Formula	Space group	Functional	Wire-grid polarizer extinction ratio at 248 nm [dB]	Transmission of the wire grid at 248 nm [%]
Al3 Mn1 Ta2	R-3m	Meep, on r2SCAN	30.6	45